crystal & symmetry & system & method & remark & result \\
\hline
otherwise H-terminated Si(001)-2×1 & - & band of the bend of GeH bonded to Ge and two Si (2 modes per cell) at the reacting site after the step NH3(g) → NH2* + H* (at the two atoms of one dimer (bare Ge and bare Ge)), 2.4 nm² cell & rev-vdW-DF2 & the product may have lower forms & intensity-weighted harmonic frequency ΣI_iω_i/ΣI_i 533 cm^-1 \\
clean W(110) & - & ordered monolayer of the phosphonic acid C4H11O3P (R-PO(OH)2 → RPO3* + H2, R = butyl) & optB88-vdW on rev-vdW-DF2 geometries & not checked against measurements; a small difference, which magnifies errors & reaction energy ΔE$_{r}$ per molecule inserted into the monolayer (from 3.54 to 4.04 molecules/nm², negative if downhill) -3.9 eV; reaction energy ΔE$_{r}$ per molecule inserted into the monolayer (from 4.04 to 4.72 molecules/nm², negative if downhill) -4.2 eV \\
aluminum & No. 225 & mode I cleavage on (211) & r2SCAN & this method missed its lab check; leaves out plastic flow and lattice trapping & ideally brittle (Griffith) mode I toughness, minimised over crack front orientation 0.52 MPa m^0.5; maximum Griffith mode-I fracture toughness over crack-front directions 0.53 MPa m^0.5 \\
tantalum nitride & No. 187 & WC-type structure, under a constant hydrostatic pressure of 4 GPa, in tension along [2-1-10], other stresses relaxed, stress and strain counted from the hydrostatic state & r2SCAN & - & relative change in volume ΔV/V$_{0}$ under 1% tensile strain 0.6 %; relative change in volume ΔV/V$_{0}$ under 2.5% tensile strain 1.5 %; relative change in volume ΔV/V$_{0}$ under 5% tensile strain 3.0 %; relative change in volume ΔV/V$_{0}$ under 7.5% tensile strain 4.4 %; relative change in volume ΔV/V$_{0}$ under 10% tensile strain 5.8 %; relative change in volume ΔV/V$_{0}$ under 12.5% tensile strain 7.3 % \\
2-atom copper cluster supported on monolayer SnS$_{2}$ in the 1T phase & - & lowest form found, unreacted with the surface & PBEsol & the same calculation in r2SCAN+rVV10 missed its lab check; a much lower form may have been missed; the flat form isn't level & cluster binding energy per atom vs. separated adatoms on the surface (positive = bound) -0.19 eV; detachment energy of one atom to an isolated adatom -0.37 eV; energy per atom relative to the bulk metal 0.91 eV; energy released per atom on forming the adsorbed cluster from free gas-phase atoms (positive if exothermic) 3.17 eV \\
the gas-phase dissociative ionization e⁻ + Ru(EtCp)Me(CO) → Ru(EtCp)(CO) + CH3⁺ + 2 e⁻ & - & - & B2GP-PLYP-D3(BJ)//ωB97X-D3(BJ) & not checked against measurements & minimum energy thermochemically required for the reaction at 0 K 12.38 eV \\
SiI$_{2}$CH$_{2}$CHCH$_{2}$ adsorbate on IrSi(011) with Si termination, indexed with axes b < a < c & - & - & rev-vdW-DF2 & this method missed its lab check; some starts fell apart, so it may be short-lived & E$_{f}$ (vs. CH$_{4}$(g), SiH$_{4}$(g), HI(g), H$_{2}$(g)) -1.19 eV \\
Al(N(CH3)2)2Cp adsorbed on Al-terminated θ-CuAl2(001) & - & - & detailed balance with unit sticking on rev-vdW-DF2 & this method missed its lab check on binding energies & log10 k$_{des}$(200 °C) in s⁻¹ -6.3; log10 k$_{des}$(300 °C) in s⁻¹ -1.7; log10 k$_{des}$(400 °C) in s⁻¹ 1.5 \\
glassy Ga$_{2}$O$_{3}$ & - & H atom (neighbours Ga at 1.62 Å (which has 4 O), Ga at 1.70 Å (4 O); nearest O at 2.36 and 2.55 Å) at an O vacancy holding one H (charge -1; as H on metal; the missing O was bonded to 3 Ga; nearest metals Ga at 1.6 Å, Ga at 1.9 Å, Ga at 2.4 Å, Ga at 3.2 Å and Ga at 3.5 Å) & HSE06 on r2SCAN geometries & such values missed their lab check, which had only other elements; a learned potential made the glass; metals trap two of the electrons, and in HSE06 such forms are almost never as stable as charge +1 & ²H QCC (C_Q) 0.093 MHz; EFG asymmetry parameter η 0.31 \\
gas-phase reaction Ru(hfac)2(CO)2 → Ru(hfac)(CO)2 + hfac & - & hfac: hexafluoroacetylacetonato & a collision-limit estimate on r2SCAN-D4//PBE0-D3(BJ) & not checked against measurements & upper-limit estimate of log10(k$_{∞}$ / s⁻¹) at T = 200 °C -15.7; upper-limit estimate of log10(k$_{∞}$ / s⁻¹) at T = 300 °C -9.0; upper-limit estimate of log10(k$_{∞}$ / s⁻¹) at T = 400 °C -4.4 \\
amorphous In-Ga-Zn-O (In:Ga:Zn = 1:3:6) & - & O atom (bonded to 1 In, 1 Ga and 2 Zn; to 1 In, 1 Ga and 1 Zn without the defect; 3.38 Å from the defect) at interstitial H (charge -1; as H on metal; nearest metals Zn at 1.7 Å, In at 1.9 Å, Zn at 2.8 Å, Zn at 2.9 Å and Zn at 3.2 Å) & r2SCAN & such values missed their lab check; a learned potential made the glass; usually not the lowest form at this charge; the sign means little, as η is near 1 & C_Q(¹⁷O) -2.04 MHz; EFG asymmetry parameter η 0.96 \\
AlMe2Cl adsorbed on hydroxylated bixbyite Y2O3(111), with 3.1 bridging OH per nm² & - & coverage 0.52 per nm², intact & ωB97M-V//r2SCAN+rVV10 & not checked against measurements & E$_{ads}$ (vs. ½ [AlMe2Cl]2) -2.73 eV \\